Calculated properties

Stillinger-Weber (force field) run on ordered HgS0.5Se0.5 (P3m1, no. 156), +2.4% biaxial strain in the (0001) plane, other dimensions held finished: energy relative to the unstrained cell = 12.58 meV/atom, mean in-plane stress, positive in tension = 3.030 GPa
MACE-MPA-0 (machine-learned potential) run on KLaSiS4 (P21/m, no. 11), -1.5% uniaxial strain along [100] finished: energy relative to the unstrained cell = 0.802 meV/atom, uniaxial stress, positive in tension = -0.629 GPa